Simulation summary

With r2SCAN+rVV10, we obtain for Sc₃As₂S [Immm, No. 71] a bulk modulus of 98 GPa.

With r2SCAN meta-GGA, we obtain for GdIn₃Ga₈F₃₆ [P3̄, No. 147] a bulk modulus of 37 GPa.

With r2SCAN meta-GGA, we obtain for Ti₆WN₈ [Fm3̄m, No. 225] a bulk modulus of 264 GPa.

With r2SCAN meta-GGA, we obtain for Cd₃Hf₅O₁₃ [R3̄, No. 148] a bulk modulus of 174 GPa.